Calculated properties

r²SCAN+U run on Mg2FeTa2O8 [C2/c] finished: electron occupation of the 3d subshell per iron atom = 6.1, occupied Fe 3d band center relative to the valence band maximum = -3.31 eV, electron occupation of the 5d subshell per tantalum atom = 2.4, occupied Ta 5d band center relative to the valence band maximum = -5.48 eV, electron occupation of the 2p subshell per oxygen atom = 5.1, occupied O 2p band center relative to the valence band maximum = -4.19 eV
r²SCAN run on ZrTi2 [Cmcm] finished: electron occupation of the 4d subshell per zirconium atom = 3.3, occupied Zr 4d band centre relative to EF = -1.62 eV, electron occupation of the 3d subshell per titanium atom = 2.9, occupied Ti 3d band centre relative to EF = -1.35 eV
r²SCAN run on VCuSi2 [P4/nmm] finished: electron occupation of the 3d subshell per vanadium atom = 4.3, occupied V 3d band centre relative to EF = -2.04 eV, electron occupation of the 3d subshell per copper atom = 9.7, occupied Cu 3d band centre relative to EF = -4.01 eV, electron occupation of the 3p subshell per silicon atom = 2.9, occupied Si 3p band centre relative to EF = -4.52 eV
r²SCAN+U run on triclinic ZnNi2AsO6 [P1] finished: electron occupation of the 3d subshell per zinc atom = 9.9, occupied Zn 3d band center relative to the valence band maximum = -4.83 eV, electron occupation of the 3d subshell per nickel atom = 8.1, occupied Ni 3d band center relative to the valence band maximum = -3.12 eV, electron occupation of the 4s subshell per arsenic atom = 0.7, occupied As 4s band center relative to the valence band maximum = -9.91 eV
r²SCAN run on tetragonal PrCr2Si2C [P4/mmm] finished: electron occupation of the 2p subshell per carbon atom = 3.1, occupied C 2p band centre relative to EF = -4.23 eV
r²SCAN run on Ce4OS6 [P63mc] finished: electron occupation of the 5d subshell per cerium atom = 1.7, occupied Ce 5d band centre relative to EF = -3.38 eV, electron occupation of the 4f subshell per cerium atom = 1.1, occupied Ce 4f band centre relative to EF = -0.92 eV, electron occupation of the 2p subshell per oxygen atom = 4.7, occupied O 2p band centre relative to EF = -4.38 eV
r²SCAN run on hexagonal TaVB4 [P6/mmm] finished: electron occupation of the 5d subshell per tantalum atom = 3.9, occupied Ta 5d band centre relative to EF = -5.02 eV, electron occupation of the 3d subshell per vanadium atom = 3.9, occupied V 3d band centre relative to EF = -3.26 eV, electron occupation of the 2p subshell per boron atom = 2.6, occupied B 2p band centre relative to EF = -6.46 eV
r²SCAN run on hexagonal Ti4C2PS [P-6m2] finished: electron occupation of the 3d subshell per titanium atom = 2.8, occupied Ti 3d band centre relative to EF = -2.83 eV, electron occupation of the 2p subshell per carbon atom = 3.4, occupied C 2p band centre relative to EF = -3.34 eV, electron occupation of the 3p subshell per phosphorus atom = 3.8, occupied P 3p band centre relative to EF = -3.24 eV
r²SCAN run on orthorhombic Y2IrAuAl4 [Amm2] finished: electron occupation of the 3p subshell per aluminum atom = 2.3, occupied Al 3p band centre relative to EF = -3.06 eV
r²SCAN run on YSc2HfAs4 [P2/m] finished: electron occupation of the 4d subshell per yttrium atom = 2.1, electron occupation of the 3d subshell per scandium atom = 1.8, occupied Sc 3d band centre relative to EF = -2.98 eV, electron occupation of the 5d subshell per hafnium atom = 2.8, electron occupation of the 4s subshell per arsenic atom = 1.5, occupied As 4s band centre relative to EF = -11.38 eV
r²SCAN run on UPt2Si2 [C2/m] finished: electron occupation of the 6d subshell per uranium atom = 2.7, occupied U 6d band centre relative to EF = -3.48 eV, electron occupation of the 5f subshell per uranium atom = 3.0, occupied U 5f band centre relative to EF = -0.65 eV, electron occupation of the 5d subshell per platinum atom = 8.9, occupied Pt 5d band centre relative to EF = -4.45 eV
r²SCAN+rVV10 run on CeEuAgTe3 [Cmcm] finished: electron occupation of the 4f subshell per europium atom = 7.0, occupied Eu 4f band center relative to the valence band maximum = -0.06 eV, electron occupation of the 5s subshell per tellurium atom = 1.7, occupied Te 5s band center relative to the valence band maximum = -11.40 eV, electron occupation of the 5p subshell per tellurium atom = 4.6, occupied Te 5p band center relative to the valence band maximum = -2.87 eV
r²SCAN run on tetragonal Ti4TaGe3 [I4/mcm] finished: electron occupation of the 4p subshell per germanium atom = 3.2, occupied Ge 4p band centre relative to EF = -3.29 eV
r²SCAN run on cubic AcCd [Pm-3m] finished: electron occupation of the 6d subshell per actinium atom = 2.7, occupied Ac 6d band centre relative to EF = -1.73 eV, electron occupation of the 5f subshell per actinium atom = 0.4, occupied Ac 5f band centre relative to EF = -1.56 eV, electron occupation of the 4d subshell per cadmium atom = 9.9, occupied Cd 4d band centre relative to EF = -9.02 eV
r²SCAN run on orthorhombic LaCuS2 [Pnma] finished: electron occupation of the 5d subshell per lanthanum atom = 1.8, electron occupation of the 4f subshell per lanthanum atom = 0.2, occupied La 4f band center relative to the valence band maximum = -1.62 eV, electron occupation of the 3d subshell per copper atom = 9.7, occupied Cu 3d band center relative to the valence band maximum = -1.63 eV, electron occupation of the 3p subshell per sulfur atom = 4.8
r²SCAN run on orthorhombic AcMg2TaN4 [Pmn2_1] finished: electron occupation of the 6d subshell per actinium atom = 1.6, occupied Ac 6d band center relative to the valence band maximum = -2.41 eV, electron occupation of the 5f subshell per actinium atom = 0.5, occupied Ac 5f band center relative to the valence band maximum = -2.00 eV, electron occupation of the 5d subshell per tantalum atom = 3.0, occupied Ta 5d band center relative to the valence band maximum = -2.79 eV
r²SCAN run on monoclinic Hf2TiRh4As4 [Pm] finished: electron occupation of the 5d subshell per hafnium atom = 3.0, occupied Hf 5d band centre relative to EF = -3.06 eV, electron occupation of the 3d subshell per titanium atom = 2.9, occupied Ti 3d band centre relative to EF = -1.99 eV, electron occupation of the 4d subshell per rhodium atom = 8.3, occupied Rh 4d band centre relative to EF = -3.05 eV
r²SCAN+rVV10 run on monoclinic Ba3Zn2As2P2 [C2/m] finished: electron occupation of the 5p subshell per barium atom = 6.0, occupied Ba 5p band centre relative to EF = -13.57 eV, electron occupation of the 3d subshell per zinc atom = 10, occupied Zn 3d band centre relative to EF = -7.35 eV, electron occupation of the 4s subshell per arsenic atom = 1.8, occupied As 4s band centre relative to EF = -10.53 eV
r²SCAN+rVV10 run on Mg3Si2O5(OH)4 [P31m] finished: electron occupation of the 1s subshell per hydrogen atom = 0.3, occupied H 1s band center relative to the valence band maximum = -5.19 eV, electron occupation of the 3p subshell per silicon atom = 0.9, occupied Si 3p band center relative to the valence band maximum = -5.20 eV, electron occupation of the 2p subshell per oxygen atom = 5.3, occupied O 2p band center relative to the valence band maximum = -2.79 eV
r²SCAN+U run on monoclinic VMoO5 [Cm] finished: electron occupation of the 3d subshell per vanadium atom = 3.0, occupied V 3d band center relative to the valence band maximum = -3.50 eV, electron occupation of the 4d subshell per molybdenum atom = 3.3, occupied Mo 4d band center relative to the valence band maximum = -5.84 eV, electron occupation of the 2p subshell per oxygen atom = 4.7, occupied O 2p band center relative to the valence band maximum = -4.05 eV
r²SCAN run on monoclinic Na3CrNp2N6 [C2/m] finished: electron occupation of the 3d subshell per chromium atom = 4.4, occupied Cr 3d band center relative to the valence band maximum = -2.03 eV, electron occupation of the 6d subshell per neptunium atom = 1.8, occupied Np 6d band center relative to the valence band maximum = -3.55 eV, electron occupation of the 5f subshell per neptunium atom = 3.8, occupied Np 5f band center relative to the valence band maximum = -1.48 eV
r²SCAN+rVV10 run on C5H8ClN3 [C2/m] finished: electron occupation of the 2p subshell per carbon atom = 2.6, occupied C 2p band center relative to the valence band maximum = -5.68 eV, electron occupation of the 1s subshell per hydrogen atom = 0.6, occupied H 1s band center relative to the valence band maximum = -7.18 eV, electron occupation of the 2p subshell per nitrogen atom = 3.9, occupied N 2p band center relative to the valence band maximum = -6.22 eV
r²SCAN run on orthorhombic La5Mg3 [Cmmm] finished: electron occupation of the 5d subshell per lanthanum atom = 2.6, occupied La 5d band centre relative to EF = -1.00 eV, electron occupation of the 4f subshell per lanthanum atom = 0.1, occupied La 4f band centre relative to EF = -0.59 eV
r²SCAN run on tetragonal ZrPt6Ga [P4/mmm] finished: electron occupation of the 4d subshell per zirconium atom = 2.9, occupied Zr 4d band centre relative to EF = -3.83 eV, electron occupation of the 5d subshell per platinum atom = 8.9, occupied Pt 5d band centre relative to EF = -3.56 eV, electron occupation of the 4s subshell per gallium atom = 1.3, occupied Ga 4s band centre relative to EF = -6.97 eV